Computed values

| crystal | system | functional | remark | result |
|---|---|---|---|---|
| Ga vacancy near the pseudomorphic Al0.5Ga0.5N/GaN(0001) interface | 6.2 Å into the GaN from interface 1, the Ga face, (0001), of GaN against Al0.5Ga0.5N, at a site bonded to 4 N | HSE06 | one site in one model; a metastable level; the defect moves or rebonds away from this site; this method missed its lab check; includes rebonding | vertical level above valence band of GaN (charge +3 to +2) 2.17 eV; relaxation energy after the vertical transition (charge +3 to +2) 1.24 eV; vertical level above valence band of GaN (charge +2 to +3) -0.20 eV; relaxation energy after the vertical transition (charge +2 to +3) 1.13 eV; mass-weighted displacement ΔQ between the charge states (+3/+2) 13.5 amu^½ Å |
| near-interface N vacancy in HfO2/GaN(0001) | 4.1 Å into the GaN from interface 1, the Ga face, (0001), of GaN against HfO2, at a site bonded to 4 Ga | HSE06 | one site in one model; a metastable level; this method missed its lab check | vertical level above valence band of GaN (charge +1 to 0) 3.78 eV; relaxation energy after the vertical transition (charge +1 to 0) 0.75 eV; vertical level above valence band of GaN (charge 0 to +1) 2.18 eV; relaxation energy after the vertical transition (charge 0 to +1) 0.86 eV; mass-weighted displacement ΔQ between the charge states (+1/0) 3.8 amu^½ Å |
| H interstitial near where Si3N4 meets the (1-100) face of GaN | 2.2 Å into the GaN from interface 2, bonded to 1 N at charge +1, bonded to 3 Ga at charge -1 | HSE06 | one site in one model; one charge is only metastable; its rebonding leaves an atom further out short of a bond; the defect moves or rebonds away from this site; the H stays a proton, with its electrons on the stack's own atoms; this method missed its lab check; includes rebonding | vertical level above valence band of GaN (charge 0 to +1) 2.22 eV; relaxation energy after the vertical transition (charge 0 to +1) 1.01 eV; mass-weighted displacement ΔQ between the charge states (+1/0) 3.6 amu^½ Å |
| Ga_Al near the Al2O3/GaN(0001) interface | 4.9 Å into the amorphous Al2O3 from interface 2, the N face, (000-1), of GaN against Al2O3, at a site bonded to 5 O | HSE06 | one site in one model; one charge is only metastable; includes a wider rearrangement of the stack; this method missed its lab check; includes rebonding | vertical level above valence band of GaN (charge -1 to 0) 1.62 eV; relaxation energy after the vertical transition (charge -1 to 0) 3.62 eV; mass-weighted displacement ΔQ between the charge states (0/-1) 20.7 amu^½ Å |